DFT results

* MnFe2GaN4 (I-4): DFT (r2SCAN) volume 11.2 Å³/atom